DFT results

Task: estimate the HSE06 at r2SCAN's lattice result for Li replacing Hf in m-HfO2 (charge -3, C1 symmetry, atom: the defect's Li, with 4 O as neighbours).
Answer: Einstein frequency along the stiffest axis (all other atoms fixed) 397 cm^-1